Relaxed structures from a DFT study of interstitial H near the interface of HfO2 on Ge(001)

They can include metastable forms and reference structures, such as a clean host or a free molecule. Learned potentials proposed many of the starting structures, and made any amorphous part.

A periodic cell (Ge176H9Hf74O172, net moment 1 μB), relaxed in HSE06:
431
Lattice="11.3521 11.3521 0 -11.3521 11.3521 0 -0.0988 -0.4446 27.7928" pbc="T T T"
Ge -0.267 20.157 0.398
Ge 0.397 2.472 0.527
Ge -5.531 7.941 0.524
Ge 5.937 7.942 0.49
Ge -0.258 8.734 0.466
Ge 0.303 13.674 0.487
Ge -3.143 16.853 0.549
Ge -3.255 5.514 0.598
Ge -2.579 11.235 0.638
Ge -8.681 11.399 0.63
Ge 3.349 4.992 0.673
Ge 2.64 11.304 0.666
Ge 8.766 11.309 0.699
Ge -6.205 14.59 0.675
Ge 5.083 14.563 0.67
Ge 3.259 16.297 0.66
Ge -1.482 18.375 1.646
Ge -1.547 7.005 1.697
Ge -4.272 9.756 1.716
Ge 7.105 9.78 1.743
Ge 4.261 6.889 1.938
Ge -7.126 12.724 1.934
Ge 4.186 12.686 1.932
Ge 1.422 15.359 1.92
Ge 4.164 18.214 1.937
Ge 1.504 4.096 1.977
Ge 1.289 9.83 2.027
Ge 1.285 21.248 1.957
Ge -1.256 1.396 2.073
Ge -1.316 12.687 2.073
Ge 6.887 15.427 2.083
Ge -4.405 15.477 2.067
Ge -0.047 16.932 3.139
Ge -0.062 5.592 3.164
Ge -5.674 11.209 3.199
Ge 5.671 11.218 3.209
Ge -2.821 19.749 3.232
Ge -2.885 8.394 3.262
Ge 2.805 8.373 3.279
Ge 2.759 19.752 3.254
Ge 2.764 13.994 3.446
Ge -2.865 14.085 3.353
Ge 8.49 14.093 3.361
Ge -0.014 11.232 3.523
Ge -8.541 14.014 3.459
Ge -5.7 16.95 3.487
Ge 5.589 16.939 3.48
Ge 0.008 22.596 3.507
Ge -1.445 4.219 4.71
Ge 1.37 6.949 4.664
Ge -7.117 9.821 4.663
Ge 4.244 9.829 4.678
Ge -4.274 12.601 4.696
Ge 7.08 12.603 4.702
Ge -1.435 15.566 4.695
Ge 1.351 18.313 4.654
Ge -4.223 18.401 4.75
Ge -4.292 7.033 4.77
Ge -1.502 9.785 4.77
Ge -7.127 15.478 4.81
Ge 4.176 15.468 4.811
Ge -1.478 21.147 4.765
Ge -9.927 12.637 4.883
Ge 1.398 12.645 4.908
Ge -0.045 2.752 6.145
Ge 2.777 5.561 6.129
Ge -0.026 8.372 6.113
Ge 5.691 8.454 6.121
Ge -5.666 14.043 6.14
Ge 5.669 14.052 6.136
Ge 2.761 16.941 6.143
Ge -0.026 19.724 6.129
Ge -2.857 5.621 6.166
Ge -5.718 8.448 6.166
Ge -8.477 11.207 6.202
Ge -2.886 11.24 6.169
Ge 2.866 11.216 6.207
Ge 8.473 11.237 6.164
Ge -0.044 14.145 6.188
Ge -2.828 16.967 6.161
Ge 1.399 4.136 7.543
Ge -4.282 4.16 7.542
Ge 4.251 6.996 7.465
Ge 1.386 9.787 7.541
Ge -4.26 15.503 7.529
Ge -1.468 1.334 7.562
Ge -1.425 7.017 7.591
Ge -4.285 9.851 7.599
Ge 7.07 9.857 7.594
Ge -7.061 12.655 7.597
Ge -1.47 12.689 7.568
Ge 4.274 12.672 7.604
Ge 1.38 15.564 7.607
Ge -1.426 18.366 7.609
Ge 4.185 18.365 7.554
Ge 1.395 21.141 7.552
Ge -0.027 -0.112 8.942
Ge -0.023 5.525 8.924
Ge -5.724 5.588 8.947
Ge 5.639 5.578 8.911
Ge 2.857 8.381 8.89
Ge -0.021 11.246 8.948
Ge 2.847 2.749 8.964
Ge -2.856 2.785 8.986
Ge -8.571 8.407 9.018
Ge -2.821 8.474 9.017
Ge 8.518 8.471 9.01
Ge -5.665 11.257 9.039
Ge 5.677 11.26 9.026
Ge -2.851 14.14 8.994
Ge 2.842 14.141 8.977
Ge -0.021 16.968 9.046
Ge 1.557 6.815 10.204
Ge 1.403 1.314 10.314
Ge -4.292 7.032 10.319
Ge 7.045 7.019 10.304
Ge 4.199 9.81 10.339
Ge 1.381 12.705 10.306
Ge -1.397 4.177 10.407
Ge 4.255 4.185 10.4
Ge -7.134 9.837 10.389
Ge -4.247 12.722 10.409
Ge 7.095 12.718 10.403
Ge -1.427 15.542 10.437
Ge 4.225 15.574 10.448
Ge 9.946 9.882 10.475
Ge -1.454 9.951 10.488
Ge 1.348 18.404 10.497
H 0.704 7.824 11.214
Ge -2.82 5.696 11.722
Ge 5.597 8.377 11.727
Ge 2.791 11.288 11.681
Ge 0.035 2.701 11.774
Ge 2.783 5.528 11.833
Ge -5.71 8.404 11.763
Ge -8.56 11.285 11.758
Ge -5.67 14.118 11.784
Ge 0.017 14.073 11.798
Ge 5.668 14.113 11.818
Ge -2.867 17.053 11.754
Ge -2.787 11.437 11.899
Ge 8.556 11.382 11.854
Ge 2.751 16.97 11.891
Ge -0.014 19.848 12
Ge -0.261 8.805 12.288
Ge 6.983 9.941 13.016
Ge -4.103 4.136 13.101
Ge -4.307 9.958 13.073
Ge -7.173 12.746 13.138
Ge 4.128 12.709 13.127
Ge -4.129 15.47 13.117
Ge 4.157 6.989 13.209
Ge -1.344 1.409 13.345
Ge 1.329 4.16 13.264
Ge -7.158 7.042 13.257
Ge 1.309 15.533 13.273
Ge -1.501 7.017 13.383
Ge -9.877 9.968 13.361
Ge 1.494 10.086 13.364
Ge -1.291 12.753 13.424
Ge -1.524 18.415 13.362
Ge -5.473 5.675 14.323
Ge -5.533 16.978 14.343
Ge 5.459 11.177 14.433
Ge -0.534 5.105 14.515
Ge -3.174 8.384 14.515
Ge 8.032 8.399 14.535
Ge -5.824 11.245 14.454
Ge -0.56 16.496 14.501
Ge -2.28 3.335 14.55
Ge 3.136 8.765 14.593
Ge 2.668 13.984 14.627
Ge -2.279 14.705 14.554
Ge 2.661 2.596 14.656
O -4.574 7.236 14.73
O 6.688 7.186 14.693
Ge -8.103 8.846 14.652
Ge 0.27 0.233 14.82
Ge 0.383 11.603 14.931
O 4.362 9.984 15.248
O -6.952 10.116 15.261
O 1.509 1.421 15.464
H 6.274 11.868 15.535
H -5.023 11.96 15.552
O 1.593 12.836 15.614
O 3.839 14.56 15.727
H -0.056 5.338 15.934
H -0.107 16.777 15.93
O -5.432 5.231 16.036
O -7.804 14.182 16.131
O -5.557 16.601 16.073
O -2.731 3.044 16.224
O 2.51 8.412 16.157
O -8.618 8.452 16.224
O -3.253 8.826 16.233
O 7.556 8.945 16.153
O -2.738 14.472 16.234
O 2.998 5.575 16.338
O -0.334 10.865 16.311
O 10.866 11.054 16.269
O 3.148 17.114 16.332
O -2.804 5.936 16.698
O -2.94 17.407 16.681
Hf -4.655 7.111 16.87
Hf 6.527 7.18 16.886
O -0.035 7.884 17.02
O -6.156 8.225 17.179
O 4.816 7.975 17.33
Hf 1.889 6.865 17.409
O -9.213 10.684 17.428
O 4.253 12.034 17.39
Hf 4.069 15.758 17.393
Hf -3.845 4.189 17.473
Hf 3.99 4.369 17.549
O 2.111 10.611 17.516
O -3.21 11.918 17.5
O -6.974 11.995 17.538
O 5.785 14.407 17.496
O -5.547 14.458 17.544
Hf -3.817 15.636 17.5
Hf 2.121 18.351 17.543
O 0.448 19.453 17.475
Hf 4.055 9.8 17.562
O 8.086 11.904 17.577
O -1.66 20.257 17.569
Hf -8.863 12.66 17.679
Hf -7.259 9.793 17.79
O 0.324 5.605 17.902
O 6.021 10.368 17.879
Hf 2.368 12.589 17.877
O 2.276 14.637 17.875
O 0.321 17.092 17.895
Hf 0.34 9.657 17.969
Hf 6.157 12.496 18.026
Hf -1.411 18.307 18.014
Hf 0.185 21.383 17.961
O 2.188 3.305 18.14
Hf -3.278 9.886 18.051
Hf 8.053 9.887 18.097
O -5.151 10.427 18.103
Hf -5.061 12.573 18.113
Hf -1.435 6.631 18.235
O -5.437 5.688 18.369
O -5.383 16.996 18.44
O -3.555 7.753 18.544
Hf -1.572 12.822 18.498
O 0.433 1.049 18.581
Hf -1.684 1.523 18.614
O 7.606 7.806 18.555
O -1.425 10.687 18.654
O 0.474 12.545 18.666
O -8.463 8.343 18.844
O -0.886 14.794 18.832
O -0.912 3.412 18.904
O 2.88 5.671 18.876
O 1.932 8.325 18.859
O -3.348 14.044 18.919
O 2.87 16.891 18.863
O -2.996 5.253 18.991
O 7.963 14.1 18.956
O -2.815 16.652 19.011
O 9.823 10.818 19.126
Hf 0.954 15.598 19.077
Hf 0.863 4.23 19.317
O -1.03 8.33 19.259
O 3.973 9.886 19.609
O -10.332 10.112 19.843
O -7.062 10.135 19.832
O -8.477 12.486 19.771
O 5.673 12.256 19.919
O 2.803 12.446 19.881
O -7.104 15.037 19.912
O -1.127 18.522 19.94
Hf -4.499 6.49 19.964
O 0.653 10.266 20.029
O -5.407 12.345 20.048
O 4.25 15.039 19.956
Hf -4.461 17.844 19.974
O -3.371 10.086 20.125
O 7.532 10.273 20.074
O -0.999 5.8 20.177
Hf -2.321 15.209 20.413
Hf -2.278 3.988 20.478
O -1.386 12.822 20.539
O -5.277 8.203 20.622
O 5.968 8.17 20.605
Hf -10.322 12.085 20.6
O -1.626 1.593 20.66
Hf -8.661 9.144 20.743
Hf 2.391 9.084 20.738
Hf -1.436 9.696 20.66
O 1.185 14.35 20.699
O 1.105 2.761 20.841
Hf 3.454 5.4 20.835
Hf 5.626 10.25 20.781
Hf 0.959 12.305 20.834
Hf 3.409 16.739 20.831
Hf -6.929 13.359 20.932
O 1.245 16.914 20.851
O 1.333 5.314 21.02
Hf -5.283 10.3 20.964
Hf 4.407 13.409 21.006
Hf 9.177 10.742 21.153
O 3.292 7.334 21.345
O -3.564 16.598 21.285
O -3.473 5.458 21.353
O -5.967 5.755 21.433
O 3.387 18.666 21.369
O 5.373 5.795 21.49
O -0.899 15.987 21.553
Hf -0.34 18.172 21.68
O -1.983 8.181 21.899
O -0.907 3.985 22.039
Hf -0.469 6.524 22.001
O 0.7 8.258 21.992
O -9.311 10.87 22.012
O -1.98 20.336 21.967
O -3.354 3.107 22.115
O 4.054 9.532 22.095
O 1.845 10.817 22.105
O 0.912 19.721 22.076
O -7.172 9.509 22.225
O -0.757 10.858 22.243
O 10.932 11.336 22.173
O -3.114 14.319 22.167
Hf -6.212 7.721 22.441
Hf 5.089 7.722 22.419
O -3.489 11.457 22.417
O -6.04 11.699 22.443
O 5.252 11.713 22.362
O 3.044 13.112 22.441
O 8.153 11.742 22.541
Hf -1.997 12.654 22.51
O -8.185 13.175 22.535
O -5.942 14.423 22.5
Hf 0.808 15.35 22.472
O 2.846 15.805 22.538
Hf 1.103 3.825 22.624
O 3.124 4.418 22.584
O 5.208 14.531 22.625
Hf -4.636 4.527 22.767
O 6.611 9.334 22.762
O 0.2 13.296 22.82
Hf -4.559 15.806 22.828
Hf -1.737 2.039 22.883
O -4.666 9.212 22.851
O -1.847 18.05 23.055
O 6.806 6.74 23.334
Hf 0.548 21.254 23.326
O -4.653 6.659 23.417
Hf -7.799 11.245 23.399
Hf 3.435 11.255 23.426
O 0.281 2.144 23.541
O 0.716 5.682 23.515
O -1.836 6.327 23.527
Hf 0.532 9.725 23.451
Hf 8.345 8.329 23.593
O 0.409 17.112 23.597
Hf -3.018 8.125 23.734
Hf 6.616 11.182 23.913
Hf -4.699 11.175 24.048
Hf -7.424 14.563 23.974
Hf 3.604 14.579 23.986
O 2.381 9.668 24.284
O -9.016 9.816 24.317
O -6.808 7.478 24.363
O 4.663 7.472 24.384
O -1.039 20.474 24.414
O -1.993 3.411 24.514
O -1.073 8.953 24.462
O -1.164 14.873 24.531
O 1.588 15.01 24.522
O -1.758 12.401 24.573
O -3.497 15.823 24.607
O -6.082 16.038 24.61
O 1.953 3.679 24.676
O 4.837 10.483 24.734
O 9.315 12.362 24.701
Hf -1.639 16.91 24.693
O -4.172 4.579 24.767
O -6.462 10.448 24.797
O 2.683 12.744 24.814
O -3.343 9.911 24.921
O 7.937 9.953 24.922
O -4.341 12.996 24.869
Hf 0.574 13.186 24.88
O 4.587 16.084 24.903
O 0.299 11.126 24.995
O -8.209 12.754 24.956
O 6.656 12.926 24.972
O -11.063 11.245 25.094
Hf -2.145 5.351 25.225
Hf 1.146 1.723 25.307
Hf -5.424 6.242 25.33
Hf 6.244 6.379 25.282
O -3.095 18.368 25.339
Hf 1.402 5.647 25.471
O -3.348 7.01 25.534
Hf 1.436 17.049 25.452
Hf -7.758 8.844 25.597
Hf 3.629 8.792 25.613
Hf -1.594 10.599 25.619
Hf 9.741 10.634 25.604
Hf -2.737 14.004 25.56
O 2.188 7.41 25.746
Hf 8.228 13.679 25.801
O 2.169 18.81 25.774
O -0.408 5.656 26.169
O -0.349 17.202 26.174
O 5.322 7.827 26.646
O -0.167 2.48 26.694
O -6.199 7.781 26.692
O -0.41 13.557 26.665
O 2.638 4.859 26.889
O 2.447 16.114 26.905
H 0.334 19.403 26.881
O -2.823 4.083 27.022
H 0.381 7.891 26.993
O -2.772 11.758 26.965
O 8.511 11.916 27.061
H 5.479 13.739 27.055
H -5.847 13.771 27.051
O -2.756 15.252 27.141
O 3.304 9.837 27.291
O -8.046 9.909 27.273
O -1.435 9.65 27.591
O 9.863 9.749 27.589
O -9.812 12.222 27.612
O -4.556 17.426 27.562
O -4.727 6.025 27.664
O 1.405 12.027 27.733

A periodic cell (Ge176H9Hf74O172, charge -1), relaxed in HSE06:
431
Lattice="11.3521 11.3521 0 -11.3521 11.3521 0 -0.0988 -0.4446 27.7928" pbc="T T T"
Ge -0.263 20.159 0.415
Ge 0.41 2.464 0.475
Ge 5.922 7.946 0.492
Ge -5.502 7.963 0.492
Ge -0.234 8.731 0.492
Ge 0.353 13.754 0.514
Ge -3.132 16.88 0.517
Ge -3.222 5.522 0.561
Ge -8.659 11.406 0.602
Ge 2.666 11.365 0.629
Ge 3.291 16.348 0.628
Ge 3.346 4.998 0.656
Ge -2.54 11.266 0.682
Ge 8.782 11.319 0.666
Ge -6.205 14.591 0.665
Ge 5.101 14.588 0.659
Ge -1.532 7.002 1.702
Ge -4.259 9.778 1.712
Ge 7.107 9.793 1.719
Ge -1.501 18.398 1.67
Ge 4.257 6.895 1.935
Ge -7.124 12.728 1.933
Ge 4.202 12.718 1.933
Ge 1.467 15.426 1.933
Ge 4.2 18.243 1.928
Ge 1.309 21.261 1.946
Ge -1.241 1.407 2.042
Ge 1.504 4.087 1.952
Ge 1.327 9.867 2.003
Ge -4.368 15.458 2.028
Ge -1.259 12.715 2.097
Ge 6.917 15.445 2.062
Ge -0.047 16.958 3.147
Ge -0.045 5.588 3.163
Ge -5.666 11.222 3.2
Ge 5.68 11.226 3.198
Ge -2.844 19.771 3.248
Ge 2.776 19.764 3.247
Ge -2.866 8.406 3.258
Ge 2.814 8.387 3.276
Ge 8.508 14.097 3.345
Ge 2.784 14.023 3.449
Ge -2.844 14.091 3.362
Ge 0.026 11.236 3.534
Ge -11.332 11.265 3.492
Ge -8.542 14.023 3.454
Ge -5.678 16.944 3.454
Ge 5.62 16.955 3.465
Ge -1.432 4.219 4.708
Ge 1.376 6.961 4.663
Ge -7.112 9.834 4.661
Ge 4.255 9.837 4.678
Ge -4.263 12.609 4.698
Ge 7.096 12.608 4.69
Ge -1.426 15.582 4.703
Ge 1.363 18.332 4.653
Ge -4.273 7.045 4.769
Ge 7.107 7.052 4.765
Ge -1.48 9.79 4.772
Ge -7.114 15.488 4.796
Ge 4.204 15.489 4.807
Ge -1.466 21.163 4.753
Ge -9.928 12.659 4.892
Ge 1.423 12.664 4.914
Ge 2.792 5.575 6.13
Ge -0.015 8.371 6.129
Ge -5.662 14.054 6.139
Ge 5.688 14.056 6.127
Ge 2.77 16.948 6.135
Ge -0.02 19.74 6.125
Ge -0.036 2.778 6.177
Ge -2.842 5.62 6.161
Ge -5.711 8.458 6.158
Ge 5.66 8.451 6.156
Ge -8.477 11.219 6.199
Ge -2.874 11.244 6.167
Ge 2.883 11.22 6.212
Ge 8.481 11.238 6.162
Ge -0.039 14.15 6.191
Ge -2.83 16.978 6.168
Ge -4.268 4.158 7.539
Ge -7.157 7.016 7.543
Ge 4.206 7.011 7.532
Ge -4.261 15.512 7.54
Ge -1.465 1.333 7.567
Ge 1.408 4.179 7.579
Ge -1.422 7.008 7.6
Ge 1.398 9.795 7.553
Ge 7.081 9.85 7.598
Ge -4.282 9.857 7.593
Ge -7.067 12.669 7.594
Ge -1.465 12.692 7.572
Ge 4.298 12.677 7.599
Ge 1.392 15.568 7.601
Ge -1.418 18.378 7.606
Ge 1.402 21.149 7.555
Ge -0.025 -0.113 8.949
Ge -5.719 5.585 8.932
Ge 5.638 5.584 8.932
Ge -0.023 11.243 8.948
Ge -2.852 2.776 8.994
Ge 2.853 2.764 8.979
Ge -0.01 5.571 8.993
Ge -8.559 8.404 9.011
Ge 2.79 8.386 8.989
Ge -2.821 8.475 9.002
Ge 8.52 8.459 9.026
Ge -5.667 11.269 9.026
Ge 5.691 11.257 9.027
Ge -2.852 14.138 8.999
Ge 2.852 14.134 8.965
Ge -0.016 16.971 9.036
Ge 1.399 1.32 10.317
Ge -4.286 7.019 10.307
Ge 7.055 7.002 10.342
Ge 1.408 12.689 10.296
Ge -1.394 4.158 10.419
Ge 4.249 4.205 10.429
Ge 1.369 6.979 10.429
Ge -7.119 9.832 10.378
Ge 4.222 9.819 10.357
Ge -4.254 12.715 10.415
Ge 7.106 12.707 10.418
Ge -1.415 15.541 10.43
Ge 4.234 15.57 10.432
Ge -1.391 9.867 10.48
Ge 9.95 9.876 10.482
Ge 1.366 18.393 10.488
Ge -2.84 5.664 11.722
Ge -8.553 11.277 11.735
Ge 2.791 11.264 11.699
Ge 0.037 2.685 11.809
Ge -5.703 8.39 11.757
Ge 5.608 8.38 11.752
Ge -5.655 14.138 11.826
Ge 0.044 14.076 11.765
Ge 5.659 14.103 11.812
Ge -2.859 17.005 11.783
Ge 2.767 5.583 11.853
Ge 0.036 8.411 11.915
Ge -2.769 11.397 11.853
Ge 8.571 11.374 11.88
Ge 2.758 16.948 11.889
Ge -0.004 19.824 11.986
H -0.05 11.136 12.668
Ge -4.099 4.098 13.102
Ge -4.286 9.935 13.053
Ge 7.016 9.926 13.056
Ge -7.192 12.742 13.128
Ge 4.115 12.714 13.12
Ge -7.145 7.015 13.249
Ge 4.116 7.059 13.242
Ge 1.237 10.138 13.238
Ge -4.112 15.459 13.224
Ge 1.335 4.168 13.273
Ge -1.454 7.005 13.29
Ge -9.874 9.959 13.329
Ge -1.186 12.64 13.332
Ge 1.329 15.504 13.277
Ge -1.323 1.367 13.404
Ge -1.481 18.364 13.351
Ge -5.44 5.67 14.305
Ge 5.804 5.703 14.325
Ge -5.829 11.221 14.396
Ge 5.48 11.217 14.413
Ge -0.54 5.114 14.504
Ge -3.124 8.393 14.528
Ge 8.142 8.377 14.531
Ge -0.554 16.436 14.504
Ge -2.259 3.327 14.562
Ge -8.145 8.797 14.625
Ge 3.033 8.904 14.568
Ge -2.197 14.565 14.577
Ge 2.636 2.584 14.651
O -4.523 7.233 14.696
O 6.739 7.23 14.73
Ge 2.706 13.994 14.672
Ge 0.294 0.148 14.886
O -6.958 10.073 15.209
O 4.351 10.061 15.225
Ge 0.382 11.7 15.161
O 1.485 1.417 15.492
H -5.024 11.901 15.511
H 6.289 11.92 15.518
O 1.656 12.922 15.742
O 3.926 14.602 15.697
H -0.095 5.391 15.928
H -0.095 16.702 15.927
O -5.425 5.258 16.024
O -5.635 16.657 16.047
O -7.793 14.251 16.085
O -2.694 3.077 16.248
O -8.698 8.502 16.231
O 2.601 8.5 16.2
O 7.953 8.829 16.23
O 2.931 5.68 16.313
O -3.258 8.829 16.253
O 10.971 10.782 16.305
O -2.472 14.319 16.341
O 3.113 17.083 16.252
O -2.916 17.281 16.648
O -2.822 5.995 16.714
O -0.507 11.374 16.656
Hf -4.695 7.146 16.846
Hf 6.598 7.15 16.896
O 0.168 19.182 16.893
O -0.05 8.103 17.107
O -6.274 8.177 17.145
O 4.935 8.033 17.304
O -3.29 11.795 17.342
Hf 1.842 6.997 17.421
O -9.175 10.758 17.373
O -6.957 11.987 17.386
O 4.288 12.018 17.406
O -5.481 14.44 17.446
Hf 4.106 15.786 17.379
Hf 1.928 18.205 17.381
Hf -3.818 4.221 17.487
Hf 4.003 4.491 17.453
Hf 4.096 9.832 17.498
Hf -7.275 9.873 17.546
O 2.071 10.635 17.534
O 8.162 11.927 17.532
O 5.826 14.413 17.493
Hf -3.743 15.554 17.484
Hf -8.88 12.74 17.705
O 0.282 5.761 17.888
O 6.118 10.365 17.856
O 2.347 14.627 17.911
O 0.296 16.999 17.937
Hf 0.483 21.001 17.868
Hf -5.064 12.549 18.001
Hf 6.213 12.492 17.986
Hf 2.412 12.585 18
O 2.214 3.408 18.06
Hf 8.204 9.939 18.122
Hf -1.532 12.87 18.135
Hf -1.456 18.216 18.051
Hf -1.507 6.823 18.232
Hf 0.252 9.848 18.171
Hf -3.21 9.874 18.176
O -5.472 5.668 18.346
O -5.216 10.347 18.27
O -1.434 20.253 18.286
O -5.329 16.981 18.4
O 0.461 1.267 18.549
O 7.727 7.722 18.536
O -3.691 7.759 18.535
Hf -1.64 1.617 18.631
O 2.898 5.771 18.823
O 0.511 12.542 18.787
O -0.833 14.74 18.836
O 2.885 16.94 18.798
O 2.067 19.692 18.757
O -0.905 3.587 18.889
O 1.816 8.379 18.946
O -1.565 11.022 18.936
O -3.273 13.914 18.855
O -3.012 5.309 18.998
O 8.01 14.134 18.984
O -2.815 16.518 18.995
O -1.48 8.728 19.07
Hf 0.993 15.541 19.135
Hf 0.902 4.323 19.232
O 9.725 11.081 19.308
O 3.989 9.862 19.545
O -7.367 9.965 19.563
O -8.494 12.536 19.73
O -10.474 10.255 19.804
O -7.084 15.128 19.812
Hf -4.548 6.474 19.942
O 5.731 12.264 19.883
O -5.579 12.385 19.902
O 4.276 15.061 19.949
O 2.865 12.426 19.962
Hf -4.404 17.808 19.963
O -1.081 18.196 19.983
O -1.059 6.15 20.131
O 7.561 10.145 20.056
O -3.591 10.181 20.176
O 0.56 10.266 20.154
Hf -2.234 15.106 20.435
Hf -2.216 4.096 20.483
O -5.354 8.202 20.55
Hf 0.917 0.844 20.576
O 6 8.138 20.558
Hf -5.6 10.283 20.578
O -1.361 1.851 20.725
Hf -8.901 9.123 20.682
Hf 5.644 10.239 20.685
O 1.195 2.893 20.777
Hf 3.461 5.46 20.779
Hf 2.404 9.108 20.768
O -1.245 13.033 20.813
O 1.279 14.316 20.769
O 1.288 16.845 20.841
Hf 3.402 16.765 20.791
O 1.34 5.441 20.939
Hf -1.719 10.1 20.918
Hf 0.87 12.308 20.922
Hf -6.957 13.477 20.867
Hf 4.454 13.419 20.993
Hf 9.208 10.483 21.18
O 3.364 7.37 21.325
O -3.45 16.629 21.286
O 3.374 18.707 21.257
O -3.481 5.507 21.352
O -5.977 5.789 21.445
O 5.417 5.774 21.466
O -0.856 15.889 21.657
Hf -0.421 18.103 21.807
O -1.877 8.378 21.931
O -1.96 20.012 21.93
O -0.843 4.322 21.974
Hf -0.423 6.621 21.98
O -7.181 9.561 22.018
O -9.358 10.877 21.954
O 0.863 19.727 22.021
O -3.272 3.145 22.095
O 0.862 8.262 22.066
O 4.147 9.555 22.055
O 1.956 10.834 22.099
O -3.22 14.317 22.119
O 10.875 11.258 22.157
O -0.53 11.041 22.343
O -5.905 11.648 22.273
O 5.353 11.698 22.312
Hf 5.153 7.742 22.395
Hf -6.216 7.755 22.391
O 8.225 11.677 22.443
O 3.109 4.378 22.46
O -3.004 11.322 22.454
O -8.133 13.11 22.467
O 3.175 13.121 22.516
O -5.963 14.445 22.501
Hf 0.933 15.365 22.512
O 2.973 15.795 22.536
Hf 1.076 3.934 22.554
O 5.297 14.525 22.62
O 6.715 9.303 22.75
Hf -1.746 1.957 22.799
Hf -4.602 4.549 22.761
Hf -1.867 12.926 22.752
Hf -4.557 15.836 22.75
O -4.616 9.154 22.859
O 0.312 13.355 23.032
O 6.796 6.751 23.334
Hf -7.719 11.23 23.271
O -1.8 17.882 23.344
Hf 0.598 21.261 23.32
O 0.291 2.148 23.367
O -4.648 6.668 23.407
Hf 0.634 9.743 23.449
Hf 3.561 11.245 23.386
O 0.801 5.786 23.502
O -1.81 6.388 23.493
O 0.704 17.181 23.476
Hf -2.986 8.138 23.737
Hf 8.357 8.227 23.678
Hf -4.584 11.058 23.816
Hf 6.693 11.155 23.873
Hf -7.483 14.571 23.933
Hf 3.695 14.591 23.993
O 2.495 9.673 24.243
O -8.936 9.825 24.233
O -6.809 7.501 24.318
O 4.634 7.477 24.344
O -1.012 20.469 24.374
O -1.912 3.399 24.466
O -0.99 8.94 24.454
O -1.604 14.781 24.459
O 1.894 3.701 24.603
O 9.337 12.326 24.647
O 1.651 15.008 24.579
O -3.884 15.998 24.648
O -4.096 4.582 24.747
O 4.966 4.706 24.718
O -6.389 10.47 24.669
O 4.946 10.478 24.711
O -1.509 12.318 24.749
O -4.077 12.865 24.715
O -3.281 9.891 24.947
O 7.985 9.923 24.921
O 2.822 12.716 24.878
O -8.25 12.764 24.891
O 6.728 12.932 24.902
O 4.689 16.095 24.896
O -11.028 11.239 25.033
Hf 0.806 13.051 25.016
Hf -1.959 16.779 24.999
O 0.464 11.009 25.142
Hf 1.124 1.753 25.182
Hf -2.092 5.352 25.166
Hf -5.381 6.269 25.302
Hf 6.135 6.3 25.262
Hf 1.436 5.688 25.447
Hf 1.428 17.089 25.4
O -3.302 7.003 25.522
O -3.212 18.398 25.471
Hf 3.662 8.797 25.614
Hf -7.734 8.863 25.56
Hf -1.493 10.492 25.643
Hf 9.776 10.623 25.579
Hf 8.287 13.695 25.745
O 2.205 7.452 25.808
Hf -2.645 13.694 25.785
O 2.164 18.869 25.763
O -0.375 5.671 26.137
O -0.354 17.121 26.138
O -0.167 2.44 26.637
O -6.161 7.807 26.657
O 5.28 7.799 26.656
O -0.347 13.663 26.685
O 2.599 4.829 26.883
O -2.682 15.472 26.95
O 2.508 16.203 26.876
H 0.329 19.355 26.903
O -2.777 4.093 26.993
H 0.369 7.913 26.99
O -2.697 11.828 27.014
O 8.548 11.917 27.022
H 5.493 13.745 27.048
H -5.848 13.751 27.042
O -7.997 9.954 27.23
O 3.342 9.916 27.258
O -4.697 6.044 27.647
O -1.425 9.662 27.634
O 9.889 9.75 27.574
O -9.802 12.21 27.594
O -4.615 17.397 27.613
O 1.464 12.137 27.688
